## SiO2(101) (α-cristobalite, 4.9 single silanols/nm²), reaction Zn-O-H* + InMe3 → Zn-O-InMe2* + CH4 (next cycle's ligand exchange; following O-H* + ZnMe2 → O-ZnMe* + CH4 and then O-ZnMe* + H2O → O-Zn(OH)* + CH4; the grafted Zn is bonded to one O and one OH of the surface), simulation box cross-sectional area: 1.63 nm2
r2SCAN+rVV10 results
remark: other bonds change too
new In-O bond length in the product: 2.19 Å